Calculated properties

atomic F adsorbed on Ru/Si-terminated CsCl-type RuSi(110) precovered with 4.1 F per nm², 0.97 nm² surface supercell by rev-vdW-DF2 → shortest bond from adsorbate F to surface Si 1.63 Å
atomic F adsorbed on Si-terminated PtSi(011) (axes b < a < c) precovered with 5.1 F per nm², 1.58 nm² surface supercell by rev-vdW-DF2 (remark: the surface itself rearranges) → shortest bond from adsorbate F to surface Si 1.59 Å